## AsGeLa$_2$Ni$_2$ (space group Amm2)
DFT-r2SCAN results
unit-cell parameter a: 8.409 angstrom
b lattice parameter: 4.146 angstrom
unit-cell edge length c: 7.190 angstrom
density ρ: 7.191 g/cm3
mean distance to the closest neighbouring atom: 2.658 angstrom
average nearest-neighbor distance around As (CN = 3): 2.395 angstrom

## B2 CuPd (space group Pm$\bar{3}$m), substitutional Ti impurity at the Cu site, site fraction 1/16
DFT-r2SCAN results
unit-cell parameter a: 2.986 angstrom
mean dopant–neighbour distance over the 8 closest atoms: 2.574 angstrom
lattice volume change on a per-atom basis: 0.679 %

## Ag$_6$BaP$_2$ (space group P4/mmm)
DFT-r2SCAN results
unit-cell parameter a: 4.306 angstrom
unit-cell edge length c: 9.823 angstrom

## Co$_2$Fe$_3$Pd (space group P4/mmm)
DFT-r2SCAN results
unit-cell parameter a: 2.798 angstrom
unit-cell edge length c: 9.369 angstrom
density ρ: 8.870 g/cm3
mean distance to the closest neighbouring atom: 2.487 angstrom
minimum interatomic distance: 2.450 angstrom

## Cu$_3$Se$_3$Y (space group R$\bar{3}$), substitutional Mg impurity at the Cu site, site fraction 1/12
DFT-r2SCAN results
unit-cell parameter a: 6.967 angstrom
unit-cell edge length c: 20.06 angstrom
mean dopant–neighbour distance over the 7 closest atoms: 2.714 angstrom
lattice volume change on a per-atom basis: 2.002 %

## CdZn4Se4Te (space group R3m)
DFT-HSE06 results
unit-cell parameter a: 4.137 angstrom
unit-cell edge length c: 51.32 angstrom
density ρ: 5.353 g/cm3
mean distance to the closest neighbouring atom: 2.510 angstrom
minimum interatomic distance: 2.467 angstrom

## Ir$_3$Y$_2$Zn (space group R$\bar{3}$m)
DFT-r2SCAN results
unit-cell parameter a: 5.497 angstrom
unit-cell edge length c: 12.19 angstrom

## CaCuO$_8$W$_2$ (space group P$\bar{1}$)
DFT-r2SCAN results
unit-cell parameter a: 4.852 angstrom
b lattice parameter: 5.949 angstrom
unit-cell edge length c: 6.128 angstrom